Computed values

CoCu2 in I4/mmm, tetragonal, (001) facet, 11.2 Å thin film by SevenNet-l3i5 (machine-learned potential) => specific surface energy 1.3 J m⁻²
SrPb in Cmcm, (010) surface, 12.4 Å film by PET-MAD-S 1.6 (machine-learned potential) => specific surface energy 0.3 J m⁻²
rhombohedral cesium germanium chloride in R3m, rhombohedral, (11-20) facet, 3.9 Å thin film by DFT (PBEsol) (remark: doubtful: it includes the strain energy of another functional's geometry) => specific surface energy 0.1 J m⁻²
MgZn2O3 in Imm2, (010) surface, 9.8 Å film by DFT (PBE) => specific surface energy 0.9 J m⁻²
CsCl-type nickel monoaluminide, (110) facet, 10.1 Å thin film by DFT (PBEsol) => specific surface energy 1.8 J m⁻²
BNb2P in P6_3/mmc, hexagonal, (11-20) facet, 8.4 Å thin film by PET-MAD-S 1.6 (machine-learned potential) => specific surface energy 3.0 J m⁻²
AlGaSb2 in Cm, monoclinic, (010) facet, 8.2 Å thin film by WC (remark: doubtful: it includes the strain energy of another functional's geometry) => specific surface energy 0.5 J m⁻²
B2 AgSc, (110) facet, 7.3 Å thin film by MACE-MPA-0 (machine-learned potential) => specific surface energy 1.1 J m⁻²
PdSi2Ti in P2_1/m, monoclinic, (010) facet, 3.5 Å thin film by DFT-LDA (remark: doubtful: it includes the strain energy of another functional's geometry) => specific surface energy 1.8 J m⁻²
AlIn2P2Sb in Imm2, orthorhombic, (100) facet, 10.5 Å thin film by DFT (PBE) (remark: doubtful: it includes the strain energy of another functional's geometry) => specific surface energy 0.5 J m⁻²
O4SiSn in P-42_1m, tetragonal, (100) facet, 8.9 Å thin film by PBEsol+D3(BJ) (remark: doubtful: it includes the strain energy of another functional's geometry) => specific surface energy 1.5 J m⁻²
tungsten (W), (111) facet, 5.5 Å thin film by DFT (PBEsol) => specific surface energy 3.9 J m⁻² [measured: W (Im-3m): mean surface energy = 2.9 J/m² (crystal-vapour)]
C6NbTa2Ti3 in C2/m, monoclinic, (100) facet, 9.3 Å thin film by DFT (PBE) => specific surface energy 3.5 J m⁻²
TaNb in P21/m, (100) surface, 5.6 Å film by vdW-DF-C09 (remark: doubtful: it includes the strain energy of another functional's geometry) => specific surface energy 3.1 J m⁻²
gallium(III) telluride (Ga2Te3) in Cc, monoclinic, (010) facet, 12.9 Å thin film by PET-MAD-S 1.6 (machine-learned potential) => specific surface energy 0.3 J m⁻²
aluminum arsenide (AlAs), (110) facet, 8.0 Å thin film by PET-MAD-S 1.6 (machine-learned potential) => specific surface energy 0.8 J m⁻²
TiGeSb in P4/nmm, (100) surface, 5.5 Å film by DFT (PBE) (remark: doubtful: it includes the strain energy of another functional's geometry) => specific surface energy 1.3 J m⁻²
CaH2 in Fm-3m, (110) surface, 5.7 Å film by WC (remark: doubtful: it includes the strain energy of another functional's geometry) => specific surface energy 0.6 J m⁻²
trigonal tellurium in P3_121, trigonal, (0001) facet, 15.9 Å thin film by LAK (remark: doubtful: it includes the strain energy of another functional's geometry) => specific surface energy 0.4 J m⁻²
4H-Ag in P63/mmc, (0001) surface, 7.0 Å film by DFT (PBEsol) => specific surface energy 1.0 J m⁻² [measured: Ag (Fm-3m): mean surface energy = 1.14 J/m² (crystal-vapour)]
PbSb2O6-type CaSb2O6 in P-31m, (11-20) surface, 7.9 Å film by DFT (PBE) (remark: doubtful: it includes the strain energy of another functional's geometry) => specific surface energy 1.3 J m⁻²
HfN3Ti2 in I4/mmm, tetragonal, (110) facet, 8.7 Å thin film by WC (remark: doubtful: it includes the strain energy of another functional's geometry) => specific surface energy 1.7 J m⁻²
titanium (Ti) in P6/mmm, hexagonal, (0001) facet, 12.1 Å thin film by DFT (PBEsol) => specific surface energy 2.1 J m⁻² [measured: Ti (phase not stated): mean surface energy = 1.69 J/m² (at the melting point)]
CsRb3IrCuC4 in P3m1, (11-20) surface, 10.9 Å film by PET-OMat-S (machine-learned potential) => specific surface energy 0.2 J m⁻²